First-principles data

Compound & Symmetry & System & Theory & Remark & Result & experiment \\
\hline
L10 CoNi (1 1 0) surface & P4/mmm, No. 123 & 6.9 Å film & PBEsol & - & magnetic moment 1.23 Bohr magnetons per atom & - \\
trigonal In3GaSe2S2 & P3m1, No. 156 & tellurium-for-sulfur substitution (TeS) (site 4 of 4), 1 in 12 & r²SCAN+D3(BJ) & - & a 3.890 Å; length of lattice vector c 33.20 Å; avg. dopant–NN distance (3 neighbors) 2.786 Å; volume change per atom 1.748 % & - \\
Mg2IrCuO6 & R3 & neutral Mg vacancy (site 1 of 2), 40-atom cell & HSE06 & - & DOS near E_F (about ±0.4 eV) 0.378 states/eV per atom & - \\
cubic K2ScRuO6 & Fm-3m, No. 225 & - & OFR2 & - & DOS near E_F (about ±0.4 eV) 0.404 states/eV per atom & - \\
trigonal CsScCdCl6 (11-20) surface & P312, No. 149 & 6.7 Å film & HSE06 & - & calculated lowest direct band-gap energy E_dir 5.209 eV & - \\
Cd5S3SeTe & Imm2 & (010) surface, 8.5 Å film & HISS & - & calculated band-gap energy 2.15 eV & - \\
rhombohedral LaYBi2 & R-3m, No. 166 & germanium-for-bismuth substitution (GeBi), 1 in 14 & r2SCAN & - & energy of substitution 0.96 eV & - \\
orthorhombic HfTi2N (1 0 0) surface & Cmmm, No. 65 & 9.1 Å film & r²SCAN+SOC & - & E_vac − E_F 4.28 eV & - \\
trigonal Y3Ag2Al (10-10) surface & P-3m1, No. 164 & 8.7 Å film & r2SCAN & - & surface energy γ 1.16 J m-2 & - \\
brookite TiO2 & Pbca, No. 61 & - & r2SCAN & - & calculated band-gap energy 2.69 eV & band gap = 3.2 eV (brookite) \\
trigonal Ba2SrS3 & P-3m1, No. 164 & calcium-for-barium substitution (CaBa), 1 in 18 & HSE06 & doubtful: it includes the strain energy of another functional's geometry & energy of substitution 0.35 eV & - \\
YV6Sn6 & P6/mmm & - & LDA & - & DOS near E_F (about ±0.4 eV) 0.681 states/eV per atom & - \\
rhombohedral Mg2FeTaO6 & R3, No. 146 & neutral missing tantalum atom (VTa), 40-atom cell & r²SCAN+rVV10 & not the ground state & net spin magnetic moment per cell 15 μB; largest single-site spin moment (m_max) 4.002 μB & - \\
Cd3HgZnS5 & P1 & neutral Cd vacancy (site 3 of 3), 30-atom cell, from the pure elements & r²SCAN+D3(BJ)+SOC & doubtful: it includes the strain energy of another functional's geometry & formation energy 4.47 eV & - \\
tetragonal Ag9Cu & P4/mmm, No. 123 & - & PET-OMAD-S (machine-learned potential) & - & elastic stiffness c44 57.36 GPa; Voigt-Reuss-Hill Poisson ratio ν_VRH 0.350; longitudinal sound speed in the polycrystalline material 3.969 km/s; shear sound speed (polycrystalline) 1.904 km/s; Debye temperature (elastic) 252.5 K & - \\
monoclinic Si8Ge5CSn2 & Pm, No. 6 & - & PET-OMat-S (machine-learned potential) & - & V/N 21.5 Å3/atom & - \\
monoclinic RbGeFBr2 & P2_1/m, No. 11 & gallium-for-germanium substitution (GaGe), 1 in 6 & r2SCAN & - & net spin magnetic moment per cell 1 μB; largest single-site spin moment (m_max) 0.142 μB & - \\
epsilon-FeSi & P2_13, No. 198 & zinc-for-silicon substitution (ZnSi), 1 in 16 & r2SCAN & doubtful: the cells may be in different spin or electronic states, so their differences needn't come from the stated change & energy of substitution 1.05 eV & - \\
delafossite CuInO2 & - & niobium-for-indium substitution (NbIn), 14.3% Nb & r2SCAN & - & a 3.328 Å; length of lattice vector c 17.38 Å; volume change per atom 0.948 % & - \\
orthorhombic CaZrF6 & Cmme, No. 67 & neutral antisite calcium on the zirconium sublattice (CaZr), 32-atom cell & WC & - & net spin magnetic moment per cell 2 μB & - \\
SrCu2O3 & Cmmm & Ce substituting for Sr, 1 in 6 & PBEsol & - & DOS near E_F (about ±0.4 eV) 0.397 states/eV per atom & - \\
cubic Cs2LiYI6 & Fm-3m, No. 225 & neutral missing cesium atom (VCs), 40-atom cell, from the pure elements & r2SCAN & - & formation energy 4.73 eV & - \\
triclinic MgCd3Hg3S7 & P1, No. 1 & - & HSE06 & - & calculated maximum gap around the Fermi energy 1.421 eV; calculated E_LUMO − E_HOMO 1.421 eV & - \\
rhombohedral Sn2Ge3Se2Te3 (11-20) surface & R3m, No. 160 & 8.3 Å film & SCAN & doubtful: it includes the strain energy of another functional's geometry & surface energy γ 0.28 J m-2 & - \\